{"compound": "SiTe2", "space_group": "C2/c, monoclinic", "expt.": "SiTe2 (phase not stated): density = 4.39 g/cm³", "method": "r²SCAN+rVV10", "theoretical density [g cm⁻³]": 4.79, "ΔE vs. competing phases [meV per atom]": 60, "cohesive energy of the solid [eV per atom]": 3.30}
{"compound": "Sm3Mg4Ge4", "space_group": "Immm, orthorhombic", "system": "spin-restricted", "method": "r2SCAN", "theoretical density [g cm⁻³]": 5.66, "electronic DOS g(EF) [per eV per atom]": 0.447}
{"compound": "CaZn7O8", "space_group": "P3m1, trigonal", "method": "HSE06", "theoretical density [g cm⁻³]": 5.19, "ΔE vs. competing phases [meV per atom]": 35}
{"compound": "Hf2Zr2O", "space_group": "P4/mmm, tetragonal", "method": "r2SCAN", "theoretical density [g cm⁻³]": 9.98, "ΔE vs. competing phases [meV per atom]": 55, "cohesive energy of the solid [eV per atom]": 6.55, "electronic DOS g(EF) [per eV per atom]": 0.665}
{"compound": "orthorhombic ZnSiN2", "space_group": "Pna21", "method": "r²SCAN+D4", "theoretical density [g cm⁻³]": 4.95, "ΔE vs. competing phases [meV per atom]": -213}
{"compound": "Zn2Ti5N3", "space_group": "R-3m, rhombohedral", "method": "r2SCAN", "theoretical density [g cm⁻³]": 5.55, "ΔE vs. competing phases [meV per atom]": 40, "cohesive energy of the solid [eV per atom]": 5.36, "electronic DOS g(EF) [per eV per atom]": 0.39}
{"compound": "BaAgGe", "space_group": "Imm2, orthorhombic", "method": "r2SCAN", "theoretical density [g cm⁻³]": 6.64, "ΔE vs. competing phases [meV per atom]": 33, "cohesive energy of the solid [eV per atom]": 3.41, "electronic DOS g(EF) [per eV per atom]": 0.17}
{"compound": "NaCl-type YSb", "expt.": "density = 5.97 g/cm³ (cubic), cohesive energy = 911 kJ/mol, or 4.72 eV per atom (heats of formation)", "method": "r2SCAN", "theoretical density [g cm⁻³]": 5.84, "ΔE vs. competing phases [meV per atom]": -307, "cohesive energy of the solid [eV per atom]": 4.73, "electronic DOS g(EF) [per eV per atom]": 0.11}
{"compound": "Ba2PdSn3", "space_group": "P6/mmm, hexagonal", "method": "r2SCAN", "theoretical density [g cm⁻³]": 6.19, "ΔE vs. competing phases [meV per atom]": 13, "cohesive energy of the solid [eV per atom]": 3.76, "electronic DOS g(EF) [per eV per atom]": 0.37}
{"compound": "Zn3In2F8", "space_group": "R-3m, rhombohedral", "method": "r2SCAN", "theoretical density [g cm⁻³]": 4.15, "ΔE vs. competing phases [meV per atom]": 47, "cohesive energy of the solid [eV per atom]": 3.57}
{"compound": "Ba2Zr7O16", "space_group": "R-3, rhombohedral", "method": "r2SCAN", "theoretical density [g cm⁻³]": 5.89, "ΔE vs. competing phases [meV per atom]": 34, "cohesive energy of the solid [eV per atom]": 7.22}
{"compound": "AsPO5", "space_group": "P212121, orthorhombic", "method": "r2SCAN", "theoretical density [g cm⁻³]": 3.92, "ΔE vs. competing phases [meV per atom]": -76, "cohesive energy of the solid [eV per atom]": 4.67}